Relaxed structures from a DFT study of Cu on Zn's site at the threading mixed (a+c) dislocation in ZnO (P63mc)

They can include metastable forms and reference structures, such as a clean host or a free molecule. Learned potentials proposed many of the starting structures, and made any amorphous part.

The defect in the dipole's cell (CuO336Zn335, net moment 1 μB), relaxed in r2SCAN:
672
Lattice="19.4025 -19.5811 2.2742 19.1206 19.5811 -3.3933 0 0 10.4225" pbc="T T T"
O 21.896 9.298 -1.959
O 17.096 12.105 -2.019
O 23.55 12.126 -1.988
O 15.592 14.993 -1.975
O 20.342 12.105 -1.932
O 18.884 14.917 -1.832
O 22.126 14.928 -1.822
Zn 28.356 7.497 -1.745
Zn 13.814 10.281 -1.667
Zn 26.729 10.252 -1.604
O 17.643 17.721 -1.631
O 20.859 17.715 -1.615
Zn 15.459 13.071 -1.477
Zn 25.159 7.484 -1.414
Zn 17.021 10.208 -1.431
Zn 23.516 10.26 -1.383
Zn 25.18 13.059 -1.401
Zn 26.888 4.742 -1.341
Zn 18.696 7.415 -1.311
Zn 21.956 7.454 -1.276
Zn 20.279 10.227 -1.33
Zn 18.71 13.017 -1.307
Zn 21.957 13.04 -1.284
Zn 17.243 15.824 -1.197
Zn 20.521 4.663 -1.101
Zn 23.745 4.679 -1.136
Zn 20.508 15.825 -1.135
Zn 35.709 0.916 -1.023
Zn 32.485 1.324 -0.993
Zn 28.871 2.117 -1.029
Zn 25.752 1.915 -0.896
Zn 19.26 18.62 -0.908
Zn 19.36 1.902 -0.82
Zn 22.561 1.9 -0.827
Zn 30.619 -0.537 -0.716
O 32.944 4.824 -0.641
Zn 21.336 -0.891 -0.485
Zn 24.533 -0.889 -0.512
Zn 27.696 -0.837 -0.515
O 8.446 1.937 -0.52
O 11.649 1.882 -0.534
Zn 34.582 3.752 -0.469
O 7.215 4.702 -0.292
Zn 26.586 -3.668 -0.168
Zn 13.007 0.555 -0.217
O 31.691 -4.407 -0.139
O 10.548 4.62 -0.129
O 9.027 7.473 -0.088
Zn 29.867 -3.547 0.036
Zn 3.635 0.914 0.019
Zn 6.839 0.928 0.006
Zn 10.023 0.873 -0.003
O 29.855 4.799 0.068
O 10.694 10.314 0.052
Zn 28.383 -6.437 0.151
Zn 17.034 -3.743 0.152
Zn 5.578 3.728 0.238
O 12.305 7.381 0.165
O 28.267 7.539 0.221
Zn 8.829 3.709 0.302
O 13.867 10.301 0.329
Zn 31.585 4.063 0.419
O 13.955 4.401 0.351
Zn 7.36 6.536 0.43
O 26.661 10.298 0.365
Zn 31.615 -6.334 0.458
Zn 12.123 3.567 0.513
O 15.471 7.358 0.483
O 15.504 13.104 0.514
O 12.341 -4.73 0.642
O 26.857 4.709 0.624
Zn 10.593 6.463 0.6
O 25.121 7.487 0.554
O 17.055 10.227 0.557
O 23.483 10.284 0.59
O 25.119 13.115 0.572
Zn 15.582 -6.577 0.689
O 33.823 -1.738 0.659
Zn 29.945 6.655 0.661
O 18.721 7.402 0.676
O 21.952 7.445 0.701
O 20.28 10.243 0.651
O 18.717 13.055 0.677
O 21.929 13.082 0.693
O 10.738 -7.488 0.809
O 17.251 4.547 0.777
O 23.749 4.644 0.839
Zn 12.23 9.273 0.79
Zn 28.334 9.39 0.833
O 17.26 15.885 0.794
O 20.487 15.881 0.849
Zn 33.322 -3.661 0.859
O 28.952 1.981 0.937
O 20.537 4.619 0.884
Zn 13.824 6.321 0.934
Zn 14.008 -9.349 0.95
Zn 14.044 -3.935 1.047
O 35.747 0.998 0.963
O 32.569 1.318 0.978
Zn 13.797 12.191 0.953
O 25.793 1.851 1.086
Zn 26.779 6.6 1.102
Zn 15.399 9.26 1.068
Zn 25.124 9.353 1.139
O 19.229 18.683 1.073
O 7.586 -7.469 1.191
Zn 12.419 -6.594 1.226
O 9.291 -4.689 1.214
O 30.612 -0.587 1.214
O 16.169 1.717 1.186
O 19.381 1.828 1.167
O 22.59 1.844 1.157
Zn 28.507 3.864 1.205
Zn 18.657 9.293 1.249
Zn 17.068 12.097 1.2
Zn 15.567 14.938 1.232
Zn 17.077 6.468 1.253
Zn 23.585 6.538 1.333
Zn 21.909 9.324 1.277
Zn 20.332 12.103 1.299
Zn 23.562 12.131 1.251
Zn 10.811 -9.341 1.411
Zn 35.493 -0.916 1.377
Zn 15.583 3.622 1.357
Zn 20.35 6.521 1.378
Zn 18.868 14.888 1.391
Zn 22.114 14.907 1.411
O 6.193 -4.637 1.471
O 11.329 -1.95 1.518
O 21.354 -0.963 1.499
O 24.562 -0.958 1.469
O 27.727 -0.926 1.457
Zn 25.375 3.741 1.49
O 34.524 3.876 1.495
O 14.928 -1.373 1.559
O 18.13 -1.022 1.562
Zn 32.496 -0.637 1.564
Zn 18.903 3.723 1.557
Zn 22.167 3.734 1.586
Zn 17.633 17.666 1.601
Zn 20.841 17.677 1.613
Zn 9.246 -6.575 1.709
O 4.953 -1.835 1.746
O 8.159 -1.825 1.656
O 12.966 0.585 1.738
Zn 10.942 -3.84 1.766
O 23.362 -3.751 1.786
O 26.628 -3.746 1.825
Zn 27.459 1.009 1.791
Zn 30.691 1.519 1.753
Zn 34.219 1.967 1.768
O 20.143 -3.757 1.866
Zn 17.826 0.904 1.929
Zn 21.001 0.944 1.901
Zn 24.217 0.951 1.866
O 20.129 -14.894 2.03
O 23.348 -14.887 1.952
O 21.91 -6.544 2.036
O 25.153 -6.535 2.007
O 29.956 -3.648 2.041
O 3.659 0.958 2.001
O 6.867 0.981 1.986
O 10.042 0.95 1.969
O 21.898 -12.116 2.112
O 25.145 -12.099 2.08
O 23.571 -9.325 2.1
O 26.834 -9.302 2.14
O 28.424 -6.478 2.139
O 16.971 -3.879 2.114
Zn 7.816 -3.715 2.09
Zn 14.851 0.632 2.108
O 16.977 -14.832 2.244
O 20.345 -9.34 2.214
O 18.7 -6.586 2.233
Zn 4.621 -3.723 2.227
Zn 22.973 -1.851 2.214
Zn 26.172 -1.84 2.213
Zn 29.399 -1.72 2.202
O 31.4 3.639 2.249
O 5.602 3.777 2.223
Zn 19.821 -18.691 2.327
O 18.693 -12.092 2.292
Zn 19.774 -1.856 2.277
Zn 13.052 -1.462 2.342
Zn 9.822 -0.976 2.344
O 8.871 3.777 2.293
Zn 16.589 -1.97 2.377
Zn 6.577 -0.923 2.425
O 7.382 6.576 2.414
Zn 21.757 -15.883 2.537
O 17.124 -9.32 2.492
O 31.677 -6.335 2.462
Zn 21.774 -4.644 2.53
Zn 24.993 -4.628 2.498
Zn 3.351 -0.939 2.469
O 12.206 3.672 2.518
O 15.501 -12.053 2.631
Zn 28.28 -4.554 2.614
Zn 33.065 4.635 2.604
O 10.635 6.5 2.588
O 29.874 6.498 2.625
Zn 18.573 -15.906 2.659
Zn 23.532 -13.061 2.675
Zn 25.201 -10.237 2.732
Zn 23.541 -7.443 2.678
Zn 26.78 -7.408 2.714
O 15.492 -6.541 2.655
Zn 18.637 -4.688 2.713
Zn 11.727 1.736 2.685
Zn 2.057 1.851 2.724
Zn 5.268 1.88 2.698
Zn 8.482 1.87 2.711
Zn 20.321 -13.081 2.775
Zn 21.983 -10.268 2.774
Zn 28.437 -10.232 2.832
Zn 20.355 -7.47 2.799
O 12.273 9.277 2.787
O 28.266 9.304 2.799
O 13.922 -9.299 2.917
Zn 30.028 -7.363 2.911
O 13.846 -3.664 2.9
O 33.402 -3.589 2.863
Zn 7.23 4.672 2.932
O 13.88 6.32 2.939
Zn 17.15 -13.043 3.029
Zn 18.783 -10.256 2.97
Zn 31.583 -4.416 3.037
O 13.854 12.185 2.956
O 12.311 -12.038 3.128
Zn 17.17 -7.46 3.097
Zn 10.529 4.576 3.082
O 26.709 6.516 3.071
Zn 9.002 7.466 3.131
O 15.442 9.242 3.064
O 25.083 9.312 3.109
O 12.33 -6.504 3.195
Zn 15.506 -4.654 3.201
O 28.396 3.71 3.167
O 17.114 6.429 3.244
O 18.677 9.275 3.234
O 17.1 12.102 3.192
O 23.551 12.125 3.224
O 15.6 14.979 3.236
Zn 15.602 -10.228 3.326
Zn 30.124 4.668 3.333
O 23.547 6.481 3.308
O 21.899 9.299 3.254
Zn 10.65 10.318 3.267
O 20.342 12.107 3.28
O 10.728 -9.275 3.379
O 35.466 -0.855 3.354
O 15.648 3.545 3.365
O 20.347 6.476 3.359
Zn 12.24 7.368 3.373
O 18.881 14.924 3.379
O 22.125 14.93 3.39
Zn 14.01 -12.948 3.496
O 32.455 -0.593 3.528
O 18.913 3.657 3.547
O 25.308 3.655 3.465
Zn 13.842 4.397 3.532
Zn 28.385 7.466 3.464
Zn 13.815 10.278 3.544
Zn 14.006 -7.459 3.562
O 22.136 3.663 3.568
Zn 26.74 10.241 3.608
O 17.618 17.739 3.59
O 20.85 17.72 3.597
O 9.16 -6.499 3.678
O 10.802 -3.701 3.731
O 30.568 1.278 3.704
O 34.229 2.099 3.738
Zn 15.413 7.348 3.695
Zn 15.462 13.06 3.738
Zn 12.409 -10.202 3.78
Zn 33.836 -1.875 3.823
O 24.149 0.864 3.848
O 27.357 0.901 3.777
Zn 25.169 7.481 3.799
Zn 17.023 10.206 3.781
Zn 23.52 10.258 3.828
Zn 25.184 13.055 3.81
Zn 12.508 -4.672 3.89
O 17.786 0.831 3.907
O 20.956 0.866 3.881
Zn 26.911 4.739 3.867
Zn 18.699 7.414 3.901
Zn 21.959 7.454 3.936
Zn 20.281 10.229 3.881
Zn 18.711 13.021 3.904
Zn 21.959 13.041 3.927
Zn 17.216 4.6 3.986
Zn 17.24 15.831 4.014
Zn 10.838 -7.445 4.055
O 7.728 -3.634 4.062
O 14.773 0.579 4.068
Zn 20.524 4.662 4.111
Zn 23.752 4.679 4.076
Zn 20.508 15.827 4.078
O 4.566 -3.659 4.205
O 22.933 -1.92 4.194
O 26.148 -1.915 4.194
O 29.352 -1.864 4.203
Zn 35.721 0.912 4.207
Zn 32.519 1.315 4.152
Zn 28.888 2.085 4.189
O 19.842 -18.64 4.311
O 19.726 -1.931 4.256
O 12.964 -1.323 4.306
O 9.732 -0.883 4.332
Zn 25.756 1.916 4.313
Zn 19.249 18.623 4.305
Zn 7.63 -7.454 4.44
O 16.591 -2.099 4.355
O 3.302 -0.875 4.45
O 6.507 -0.848 4.406
Zn 16.154 1.851 4.396
Zn 19.361 1.9 4.392
Zn 22.563 1.899 4.384
O 21.767 -15.835 4.518
Zn 9.326 -4.716 4.462
O 21.717 -4.688 4.505
O 24.969 -4.666 4.482
Zn 30.722 -0.548 4.482
O 32.875 4.757 4.549
O 18.563 -15.839 4.635
O 28.295 -4.599 4.613
O 20.3 -13.039 4.749
O 23.534 -13.023 4.654
O 21.958 -10.248 4.749
O 25.205 -10.218 4.713
O 23.519 -7.45 4.655
O 26.794 -7.414 4.702
O 18.54 -4.752 4.681
Zn 6.191 -4.656 4.712
Zn 21.337 -0.891 4.727
Zn 24.54 -0.888 4.7
Zn 27.715 -0.829 4.682
O 2.013 1.907 4.703
O 5.227 1.936 4.678
O 8.447 1.938 4.692
O 11.65 1.883 4.678
O 28.468 -10.216 4.822
O 20.294 -7.483 4.769
Zn 11.249 -2.073 4.76
Zn 14.895 -1.298 4.793
Zn 18.114 -0.913 4.785
Zn 34.571 3.773 4.766
O 18.729 -10.246 4.939
O 30.082 -7.366 4.912
Zn 8.123 -1.876 4.886
O 7.215 4.703 4.919
O 17.097 -12.999 4.996
Zn 23.342 -3.685 5.013
Zn 26.586 -3.668 5.046
Zn 4.927 -1.87 4.976
Zn 13.009 0.556 4.995
Zn 18.263 -17.737 5.076
O 17.075 -7.506 5.064
O 31.693 -4.424 5.066
Zn 20.143 -3.679 5.099
O 10.549 4.621 5.083
O 9.027 7.475 5.124
Zn 23.386 -14.917 5.186
Zn 25.136 -6.484 5.238
O 15.349 -4.772 5.156
Zn 29.873 -3.564 5.235
Zn 3.638 0.915 5.232
Zn 6.84 0.93 5.218
Zn 10.024 0.875 5.208
Zn 20.191 -14.932 5.27
Zn 25.151 -12.1 5.31
O 15.511 -10.268 5.292
Zn 23.579 -9.299 5.335
Zn 21.917 -6.492 5.272
O 29.993 4.679 5.291
O 10.695 10.317 5.264
Zn 21.933 -12.12 5.351
Zn 26.815 -9.28 5.366
Zn 28.382 -6.436 5.362
Zn 17.031 -3.746 5.364
Zn 5.578 3.73 5.45
O 12.305 7.382 5.376
O 28.301 7.495 5.427
Zn 17.065 -14.894 5.484
O 13.894 -13.048 5.455
Zn 18.757 -12.112 5.535
Zn 20.38 -9.318 5.456
O 13.896 -7.518 5.527
Zn 18.736 -6.536 5.478
Zn 8.829 3.71 5.514
O 13.868 10.302 5.541
O 13.956 4.401 5.563
Zn 7.36 6.537 5.642
O 26.674 10.281 5.576
O 12.318 -10.271 5.745
Zn 17.184 -9.343 5.739
Zn 31.615 -6.345 5.672
Zn 12.124 3.568 5.725
Zn 31.657 3.729 5.72
O 15.473 7.358 5.694
O 15.503 13.111 5.728
O 33.825 -1.768 5.817
O 26.897 4.693 5.833
Zn 10.593 6.464 5.811
Zn 29.975 6.555 5.842
O 25.138 7.477 5.767
O 17.056 10.229 5.77
O 23.489 10.28 5.801
O 25.125 13.108 5.784
Zn 15.578 -12.131 5.89
Zn 15.58 -6.584 5.903
O 12.337 -4.738 5.852
O 18.724 7.403 5.887
O 21.959 7.443 5.913
O 20.283 10.242 5.862
O 18.718 13.055 5.887
O 21.932 13.08 5.904
O 10.738 -7.501 6.02
O 32.39 1.836 6.027
O 17.254 4.547 5.988
Zn 12.23 9.275 6.002
Zn 28.345 9.351 6.034
O 17.259 15.885 6.004
Zn 33.326 -3.693 6.052
O 20.543 4.619 6.096
O 23.764 4.641 6.051
Zn 13.825 6.321 6.146
O 20.487 15.881 6.061
Zn 14.004 -9.36 6.162
O 35.666 1.023 6.202
O 28.966 1.931 6.162
Zn 13.798 12.192 6.166
Zn 14.042 -3.948 6.258
O 25.794 1.849 6.296
Zn 26.798 6.586 6.312
Zn 15.4 9.261 6.279
Zn 25.131 9.346 6.349
O 19.223 18.684 6.284
Zn 12.427 -12.116 6.378
O 7.589 -7.478 6.405
Zn 12.418 -6.602 6.439
O 9.292 -4.694 6.426
O 16.169 1.717 6.397
O 19.382 1.828 6.378
O 22.591 1.843 6.367
Zn 28.553 3.831 6.389
Zn 17.067 12.1 6.412
Zn 15.562 14.948 6.444
O 30.741 -0.581 6.462
Zn 17.079 6.469 6.465
Zn 23.594 6.536 6.542
Zn 18.659 9.294 6.46
Zn 21.913 9.323 6.487
Zn 20.333 12.103 6.51
Zn 23.565 12.128 6.462
Zn 10.821 -9.354 6.626
Zn 35.456 -0.902 6.589
Zn 15.585 3.623 6.568
Zn 20.354 6.521 6.588
Zn 18.867 14.888 6.602
Zn 22.114 14.906 6.622
O 6.193 -4.64 6.683
O 11.329 -1.953 6.73
O 21.36 -0.963 6.711
O 24.577 -0.956 6.682
O 27.763 -0.923 6.658
Zn 25.398 3.743 6.699
O 34.511 3.92 6.731
O 14.93 -1.37 6.772
O 18.132 -1.022 6.774
Zn 18.908 3.724 6.767
Zn 22.177 3.736 6.796
Zn 17.624 17.668 6.805
Zn 20.836 17.679 6.824
Zn 9.249 -6.581 6.921
O 8.159 -1.826 6.868
Cu 32.5 -0.997 6.904
O 12.966 0.583 6.95
Zn 10.942 -3.843 6.978
O 23.366 -3.75 6.997
O 26.637 -3.742 7.037
O 4.949 -1.834 6.958
Zn 27.446 1.008 7.011
Zn 30.691 1.433 6.997
Zn 34.11 2.002 6.959
O 18.216 -17.673 7.055
O 20.142 -3.759 7.078
Zn 17.827 0.904 7.14
Zn 21.003 0.945 7.112
Zn 24.216 0.953 7.078
O 20.127 -14.892 7.242
O 23.348 -14.885 7.164
O 21.909 -6.544 7.248
O 25.154 -6.532 7.218
O 29.97 -3.646 7.239
O 10.041 0.949 7.181
O 3.648 0.96 7.215
O 6.864 0.981 7.198
O 21.896 -12.115 7.324
O 25.144 -12.097 7.291
O 23.571 -9.324 7.312
O 16.969 -3.881 7.325
Zn 7.818 -3.718 7.301
Zn 14.85 0.633 7.32
O 20.341 -9.341 7.425
O 26.835 -9.299 7.351
O 18.695 -6.59 7.445
O 28.427 -6.472 7.351
Zn 4.622 -3.724 7.439
Zn 22.983 -1.848 7.423
Zn 26.194 -1.834 7.419
Zn 29.413 -1.728 7.388
O 5.6 3.776 7.435
Zn 19.83 -18.694 7.544
O 16.969 -14.829 7.45
O 18.686 -12.093 7.502
Zn 19.779 -1.857 7.488
O 8.87 3.777 7.504
Zn 16.591 -1.971 7.587
Zn 13.053 -1.465 7.552
Zn 9.822 -0.978 7.556
Zn 6.576 -0.924 7.636
O 31.382 3.753 7.648
O 7.383 6.575 7.625
O 17.111 -9.33 7.706
O 31.679 -6.33 7.676
Zn 21.776 -4.642 7.741
Zn 24.999 -4.624 7.709
Zn 3.347 -0.939 7.681
O 12.206 3.671 7.729
Zn 21.756 -15.881 7.75
Zn 28.291 -4.546 7.83
Zn 33.036 4.716 7.812
O 10.635 6.5 7.799
O 29.843 6.564 7.812
Zn 18.567 -15.901 7.868
Zn 23.531 -13.059 7.886
O 15.472 -12.082 7.854
Zn 25.201 -10.235 7.943
Zn 23.542 -7.44 7.888
Zn 26.783 -7.404 7.925
O 15.487 -6.544 7.867
Zn 18.636 -4.691 7.923
Zn 11.726 1.736 7.897
Zn 2.042 1.851 7.934
Zn 5.262 1.879 7.909
Zn 8.48 1.869 7.922
Zn 20.317 -13.078 7.985
Zn 21.981 -10.266 7.985
Zn 28.438 -10.23 8.044
Zn 20.353 -7.47 8.01
O 12.274 9.278 7.998
O 28.255 9.327 8.003
O 13.912 -9.307 8.127
Zn 30.03 -7.36 8.123
O 13.843 -3.667 8.108
O 33.404 -3.566 8.071
Zn 7.228 4.671 8.143
O 13.879 6.32 8.15
Zn 17.142 -13.042 8.243
Zn 18.778 -10.257 8.18
O 13.852 12.19 8.167
O 12.305 -12.051 8.337
Zn 17.164 -7.468 8.307
Zn 31.591 -4.41 8.255
Zn 10.528 4.576 8.293
O 26.699 6.519 8.282
Zn 9.002 7.467 8.342
O 15.44 9.243 8.275
O 25.079 9.314 8.319
O 12.327 -6.508 8.406
Zn 15.504 -4.656 8.413
O 28.352 3.706 8.353
O 18.674 9.276 8.444
Zn 15.586 -10.251 8.533
Zn 30.021 4.751 8.528
O 17.112 6.43 8.455
O 23.541 6.479 8.517
Zn 10.651 10.32 8.478
O 10.73 -9.285 8.591
O 35.438 -0.863 8.569
O 15.647 3.545 8.575
O 20.344 6.477 8.569
Zn 12.239 7.37 8.584
Zn 13.971 -13.029 8.689
O 32.375 -0.624 8.736
O 25.294 3.649 8.673
Zn 13.841 4.398 8.742
Zn 14.002 -7.468 8.773
O 18.91 3.657 8.758
O 22.13 3.661 8.777
O 9.16 -6.504 8.888
O 10.801 -3.704 8.942
O 34.177 2.079 8.943
Zn 15.412 7.349 8.906
Zn 12.406 -10.224 8.996
O 27.357 0.897 8.995
O 30.572 1.303 8.955
Zn 12.508 -4.676 9.102
Zn 33.82 -1.86 9.107
O 17.785 0.832 9.117
O 20.955 0.866 9.092
O 24.146 0.863 9.059
Zn 17.214 4.601 9.196
Zn 10.836 -7.455 9.266
O 7.728 -3.637 9.273
O 14.771 0.58 9.28
O 4.568 -3.662 9.416
O 22.927 -1.921 9.403
O 26.134 -1.919 9.398
O 29.301 -1.891 9.372
O 19.814 -18.633 9.528
O 19.725 -1.93 9.466
O 12.964 -1.325 9.516
O 9.732 -0.885 9.543
Zn 7.635 -7.468 9.647
O 16.591 -2.096 9.565
O 6.507 -0.85 9.618
Zn 16.153 1.852 9.606
O 21.762 -15.837 9.73
Zn 9.326 -4.721 9.673
O 21.718 -4.687 9.716
O 24.969 -4.667 9.693
O 3.3 -0.877 9.661
O 18.554 -15.834 9.844
O 28.296 -4.6 9.828
O 23.534 -13.025 9.864
O 25.206 -10.219 9.924
O 23.52 -7.45 9.866
O 26.795 -7.415 9.912
Zn 6.192 -4.662 9.922
O 18.543 -4.748 9.89
O 2.009 1.906 9.913
O 5.226 1.934 9.889
O 20.302 -13.04 9.96
O 21.96 -10.249 9.959
O 28.469 -10.215 10.033
O 20.297 -7.48 9.979
Zn 11.249 -2.075 9.97
Zn 14.896 -1.297 10.002
Zn 18.114 -0.912 9.996
O 18.734 -10.24 10.149
O 30.085 -7.364 10.124
Zn 8.123 -1.879 10.097
O 17.106 -12.986 10.208
Zn 23.343 -3.685 10.224
Zn 4.926 -1.873 10.187
Zn 18.222 -17.729 10.278
O 17.079 -7.495 10.273
Zn 20.145 -3.676 10.31
Zn 23.382 -14.918 10.396
Zn 25.137 -6.485 10.448
O 15.35 -4.764 10.367
Zn 20.185 -14.933 10.479
Zn 25.151 -12.101 10.521
O 15.518 -10.243 10.498
Zn 23.581 -9.299 10.546
Zn 21.919 -6.49 10.483
Zn 21.935 -12.121 10.561
Zn 26.816 -9.281 10.577
Zn 17.065 -14.88 10.699
O 13.896 -12.988 10.657
Zn 18.765 -12.105 10.747
Zn 20.385 -9.315 10.667
O 13.898 -7.507 10.738
Zn 18.741 -6.531 10.688
Zn 17.193 -9.332 10.947
O 12.317 -10.247 10.961
Zn 15.586 -12.106 11.085
Zn 12.409 -12.094 11.582
O 18.205 -17.67 12.256
